compound & space group & case & functional & remark & result \\
\hline
Rh(CH$_{2}$CHCHCH$_{2}$)/Rh(100) adsorption system & - & - & r2SCAN+rVV10//rev-vdW-DF2 & the same calculation in rev-vdW-DF2 missed its lab check & E$_{f}$ [reference phases: Rh(s), CH$_{4}$(g), H$_{2}$(g)] 3.21 eV \\
HfZrO$_{4}$ & Pc & substitutional W impurity at the Hf site complexed with the H interstitial, total spin moment of 1 μB in the 0 charge state and 2 μB in the -1 charge state, with a metastable structure in the -1 charge state & DFT-HSE06 & the carrier changes its orbital on the way; the host also self-traps holes; such barriers missed their lab check, and real ones can be far lower & Marcus barrier for hole capture in charge state -1 1.28 eV \\
NiCl2(10-14) with one added NiCl2 unit & - & reaction Ni* + 2 Cl* + 2 CH3OH(g) → Ni(OCH3)2(g) + 2 HCl(g) at the added Ni atom (originally bonded to 4 Cl), 1.44 nm² cell & rev-vdW-DF2//r2SCAN+rVV10 & r2SCAN+rVV10 missed its lab check on which materials etch; its electronic state is in doubt & overall reaction energy, normalised to the number of atoms removed 2.14 eV \\
pre-reactive complex for the protonolysis reaction SiCl(CH$_{3}$)(OH)$_{2}$ + H$_{2}$O → SiCl(OH)$_{3}$ + CH$_{4}$ in the gas phase & - & singlet spin state & PW6B95-D3(BJ)//ωB97X-D3(BJ) & not checked against measurements & relative enthalpy at 298 K (vs. separated reactants) -25.2 kJ mol⁻¹ \\
hydroxylated monoclinic HfO2(-111), with 2.3 terminal OH and 2.3 bridging OH per nm² & - & band of the Si-O stretch of O bonded to three Hf and Si (one mode per cell) at the reacting site after the step O-H* + SiCl4 → O-SiCl3* + HCl, 1.3 nm² cell & r2SCAN+rVV10 & not checked against measurements; the product may have lower forms & IR intensity per cell with the field normal to the surface 140 km/mol \\
clean W(110) single-crystal surface & - & ordered monolayer of the phosphonic acid C11H26NO3P (R-PO(OH)2 → RPO3H* + ½ H2, R = 11-aminoundecyl), molecular coverage 4.72 nm⁻², 1 per periodic cell & rev-vdW-DF2 & this kind of calculation missed its lab check; such tilts were far too large & chain tilt angle from the surface normal 33 degrees \\
GaAs & F$\bar{4}$3m & substitutional Te on the As site at a perfect screw dislocation, Burgers vector 1/2⟨110⟩, line along ⟨110⟩, core structure: glide set, reconstructed with a double period, one defect per 16.0 Å of line & DFT-r2SCAN & - & nearest-neighbour distance of Te in the bulk, charge state +1 2.68 Å; Löwdin partial charge of Te in the bulk for the +1 charge state 0.30 e \\
pristine TiN(100) & - & surface Ti atom (bonded to 5 N, and to C of the adsorbate; level with the adsorbate-free surface's top heavy atom) beside intact adsorbed CF3, coverage = 0.86/nm2 & PBEsol ΔSCF on r2SCAN+rVV10 geometries & its lab check passed, but had no case like this; its calibration, in a metal, may not carry over & Ti 2p3/2 core-level binding energy relative to E$_{F}$ (calibrated against one experimental peak) 454.86 eV \\
amorphous indium-gallium oxide (1:5 In:Ga) & - & O atom (neighbours Ga at 1.88 Å (which has 5 O), Ga at 1.88 Å (5 O), Ga at 1.97 Å (5 O)), pristine structure from quench run 4 & r2SCAN ΔSCF & not checked against measurements; a learned potential made the glass & O 1s core-level binding energy shift relative to the O average in the defect-free film -0.22 eV \\
amorphous In-Ga oxide (In:Ga = 1:1) & - & O atom (neighbours Ga at 1.84 Å (which has 4 O), In at 2.05 Å (3 O), In at 2.19 Å (5 O); 1.9 Å from the defect) at an O vacancy with one H 3.4 Å away (charge 0; as H on metal; the missing O was bonded to 3 In and 1 Ga; the metals nearest to the vacant site are In at 1.6 Å, Ga at 2.2 Å, In at 2.3 Å, In at 3.3 Å and Ga at 3.6 Å) & DFT-r2SCAN & a learned potential made the glass; this form is never the stable one in HSE06 & s-projected atomic spin population (PAW sphere) 0.004 electrons; α minus β p-electron population in the atom's PAW sphere 0.073 electrons \\
monoclinic ZrO$_{2}$(001) carrying 7.5 bridging OH groups per nm² & - & etch step *Zr + *OH + HF(g) + NH3(g) → *Zr-F + H2O(g) + NH3(g) (HF turning OH into H2O, with NH3 as the proton's relay), lateral cell size: 1.07 nm² & r2SCAN+rVV10 & not checked against measurements; a higher saddle may lie on the way; a lower path may exist; the saddle covers only a later part of the step & activation energy relative to the start of the reaction path 0.41 eV; energy of the transition state with respect to the infinitely separated reactants -1.63 eV \\
AlN & - & substitutional Sc impurity at the Al site complexed with a substitutional Ti impurity at the Al site, most stable geometry for each charge state & DFT-r2SCAN & not checked against measurements & V$_{rel}$ (q = 0) 11.4 Å³; slope of the defect formation energy versus biaxial strain in the (001) plane (tensile positive) for charge state 0 -332 meV/%; lowest slope of formation energy vs. tensile strain among defect orientations, uniaxial stress along [100], charge 0 -131 meV/%; strain derivative of the defect formation energy for uniaxial stress along [100] (tensile strain positive), charge state 0, maximum over defect orientations -112 meV/% \\
4H-SiC & P63mc & C on Si's site next to vanadium (V, which isn't a vacancy) on Si's site, in its lowest form at each charge & DFT-HSE06 & not checked against measurements & change in charged-state formation energy at E$_{F}$ = VBM, q = -1, hydrostatic ΔV/V = -1.5% -94 meV; change in charged-state formation energy at E$_{F}$ = VBM, q = -1, hydrostatic ΔV/V = +1.5% 88 meV; ΔE$_{form}$ (-2% biaxial strain, (001) plane, q = -1, E$_{F}$ at VBM) -258 meV; ΔE$_{form}$ (+2% biaxial strain, (001) plane, q = -1, E$_{F}$ at VBM) 10 meV; formation energy at -1% strain under [100] uniaxial stress relative to the unstrained crystal, charge state -1, energetically most favourable orientation, Fermi level at the valence band maximum -117 meV; formation energy at +1% strain under [100] uniaxial stress relative to the unstrained crystal, charge state -1, energetically most favourable orientation, Fermi level at the valence band maximum -40 meV \\
amorphous indium-zinc oxide (1:2 In:Zn) & - & O atom (bonded to 1 In and 2 Zn; 2.87 Å from the defect) at an O vacancy with one H 2.9 Å away (charge -1; as H on metal; the missing O was bonded to 1 In and 3 Zn; the metals nearest to the vacant site are Zn at 1.5 Å, Zn at 1.6 Å, Zn at 1.9 Å, In at 2.7 Å and In at 2.9 Å) & HSE06 on r2SCAN geometries & such values missed their lab check; a learned potential made the glass; metals trap two of the electrons, and in HSE06 such forms are almost never as stable as charge +1 & C_Q(¹⁷O) 4.70 MHz \\
bare NiAl(110) & - & ordered monolayer of the carboxylic acid C13H23F3O2 (R-COOH → RCOO* + ½ H2, R = 12,12,12-trifluorododecyl) & optB88-vdW on rev-vdW-DF2 geometries & this kind of calculation missed its lab check & SAM packing density with the lowest energy per adsorbate (2.89 vs 3.46 vs 4.33) 4.33 molecules/nm² \\
wurtzite GaN & P63mc & Be on Ga's site next to a vacancy of N, net spin 0 μB at charge +2 and 1 μB at charge +1 & r2SCAN + one-dimensional multiphonon theory with HSE06 coupling & one charge is never the lowest (negative U); such values missed their lab check badly, and real capture can be far faster & direct NMP hole capture cross section, 300 K, charge state +1 1.2e-18 cm² \\
Ga$_{2}$O$_{3}$ in the amorphous state & - & Ga atom (with a share of the trapped electrons; neighbours O at 1.88, 1.88 and 1.97 Å; nearest metal Ga at 2.45 Å; 3.74 Å from the defect) at interstitial H (charge -1; as a hydroxyl; nearest metals Ga at 2.3 Å, Ga at 2.5 Å, Ga at 2.7 Å, Ga at 2.8 Å and Ga at 3.0 Å) & DFT-r2SCAN & such values missed their lab check; a learned potential made the glass; metals trap two of the electrons; includes a lasting rearrangement of the glass & quadrupole interaction constant C_Q of the ⁷¹Ga nucleus 24.7 MHz; asymmetry parameter of the nuclear quadrupole interaction 0.53 \\
reactant-side complex (gas-phase protolysis, RhCl3 + CH3SH → Rh(CH3S)Cl2 + HCl) & - & singlet & r2SCAN-D4//ωB97X-D3(BJ) & not checked against measurements; a ground state's spin is unsure & relative enthalpy at 298 K (vs. separated reactants) -153.7 kJ mol⁻¹ \\
amorphous indium gallium zinc oxide with an atomic ratio of In:Ga:Zn = 1:3:2 & - & O atom (neighbours Ga at 1.83 Å (which has 4 O), Zn at 1.95 Å (4 O), Zn at 1.95 Å (4 O)), pristine, quenched model 5, 1 eV broadening, energies calibrated against the measured ZnO peak & r2SCAN with half a core hole & not checked against measurements; a learned potential made the glass & O K-edge absorption intensity at the top of peak 1 of 3 (as a cross section) 0.98 Mb; O K-edge XAS intensity at the top of peak 2 of 3 (as a cross section) 1.23 Mb; O K-edge XANES intensity at the top of peak 3 of 3 (as a cross section) 0.59 Mb \\
reaction ZrCp2Cl2* → ZrCpCl2* + (Cp)* on Al-terminated D023-ZrAl3(110) & - & - & RPBE//rev-vdW-DF2 & this method puts whole depositions too far uphill & reaction energy with each species adsorbed separately -0.20 eV \\
elementary step SiCl$_{3}$I* → SiCl$_{2}$I* + Cl* at the Co/Si-terminated (110) surface of CoSi$_{2}$ & - & - & optB88-vdW//rev-vdW-DF2 & not checked against measurements & reaction energy with each species adsorbed separately -1.17 eV \\
gaseous Pt(CO)3(CNMe) & - & name: tricarbonyl(methyl isocyanide)platinum & G0W0@ωB97X-D3(BJ)//ωB97X-D3(BJ) & not checked against measurements & ionization energy of occupied level 1, counted from the highest, degenerate levels grouped 8.3 eV; ionization energy of occupied level 2, counted from the highest, degenerate levels grouped 10.4 eV; ionization energy of occupied level 3, counted from the highest, degenerate levels grouped 13.3 eV; ionization energy of occupied level 4, counted from the highest, degenerate levels grouped 15.2 eV; ionization energy of occupied level 5, counted from the highest, degenerate levels grouped 15.4 eV; ionization energy of occupied level 6, counted from the highest, degenerate levels grouped 15.6 eV \\
amorphous HfOF2 & - & reaction HfH* + 3 F* → Hf vacancy + HfHF3(g) at a top Hf atom (originally bonded to 6 F), 1.39 nm² cell & r2SCAN+rVV10 & not checked against measurements; one site of one small amorphous model & desorption energy (E$_{des}$) of the etch product 2.84 eV \\
gaseous SiI(NMe2)3 & - & name: tris(dimethylamino)iodosilane & binary-encounter-Bethe (BEB) theory on G0W0 levels//ωB97X-D3(BJ) & not checked against measurements & electron ionization (EI) cross-section peak energy 69 eV \\
Hf$_{0.5}$Zr$_{0.5}$O$_{2}$:(Al,P) in the polar Pca2₁ phase, on 3.12% and 3.12% of cation sites respectively & - & fully relaxed, one Hf$_{15}$Zr$_{15}$AlPO$_{64}$ SQS, lowest unconstrained polarization switching pathway found for 32 f.u. & HSE06 on r2SCAN+rVV10 geometries & the saddle is unconfirmed & calculated band-gap energy (at the transition state) 5.59 eV \\
surface-hydroxylated anatase TiO$_{2}$(001) (4.7 OH_t/nm²) & - & Al atom (in C2H6Al; bonded to 2 C, and to 2 O of the surface) of the adsorbed product of the step O-H* + AlMe3 → O-AlMe2* + CH4, coverage = 0.78/nm2 & PBEsol ΔSCF on r2SCAN+rVV10 geometries & not checked against measurements; the real surface's full reconstruction is left out; the product may have lower forms & E$_{B}$(Al 2p3/2) − E$_{B}$(Al 2p3/2, Al bonded to 3 C in gaseous AlMe3) -1.30 eV \\
bare β-Si3N4(0001) & - & band of the rock of CH3 bonded to C (mixed with the rock of CH3 bonded to N; rock of CH2 bonded to C and N; the 2nd highest in wavenumber of 3 such; 3 modes per cell) at the reacting site after the step Hf(NEtMe)4 → Hf(NEtMe)3* + NEtMe*, 1.5 nm² cell & DFT-PBEsol & not checked against measurements; the product may have lower forms & IR intensity per cell with the field normal to the surface 1.9 km/mol \\
alpha-Al$_{2}$O$_{3}$ & - & substitutional Na impurity at the Al site, charge +1, spin 3/2, about C3 symmetry, nucleus: Al with 6 O at 1.83 to 2.00 Å, 1.86 Å from the atom with the most spin, mean of 3 alike & PBEsol on HSE06 geometries & the ground state is unsure; the isotropic part lacks core polarization & isotropic hyperfine parameter a for ²⁷Al -4.71 MHz; ²⁷Al dipolar hyperfine coupling b (A$_{∥}$ = a$_{iso}$ + 2b) 0.24 MHz \\
an extra Mo atom in amorphous ZrO2 & - & charge +6, Fermi level at mid-gap, mean over cells' lowest sites & r2SCAN+rVV10 on r2SCAN geometries & not checked against measurements; a learned potential made the glass & E$_{sol}$ vs. bulk Mo 0.51 eV; solution energy (atomic Mo reference) -5.48 eV \\
amorphous In-Ga oxide (In:Ga = 2:1) & - & O atom (bonded to 1 In and 2 Ga; 3.47 Å from the defect) at an O vacancy (charge +2; the missing O was bonded to 2 In and 2 Ga; nearest metals In at 1.8 Å, Ga at 2.1 Å, In at 2.2 Å, Ga at 2.6 Å and Ga at 3.4 Å) & DFT-r2SCAN & such values missed their lab check; a learned potential made the glass; includes a lasting rearrangement of the glass & C_Q(¹⁷O) -3.77 MHz; asymmetry parameter of the nuclear quadrupole interaction 0.74 \\
HfC & Fm-3m & Re migration by the interstitial mechanism & DFT-r2SCAN & - & Bader charge on Re in the most stable configuration 0.49 e; Re magnetic moment in the lowest-energy configuration 0 μB; relaxation volume in the lowest-energy state 27.5 Å³; closest Re-C contact in the lowest-energy structure 1.95 Å; closest Re-Hf contact in the lowest-energy structure 2.25 Å \\
the reaction Hf(MeCp)2(NH)* → Hf(MeCp)(NH)* + (MeCp)* on Hf/N-terminated HfN(100) & - & - & harmonic transition-state theory on r2SCAN+rVV10//rev-vdW-DF2 & the same calculation in rev-vdW-DF2 missed its lab check on barriers & log10 of the reverse rate coefficient in s⁻¹ per surface site at 300 °C, for unit coverages of the reacting species 8.3 \\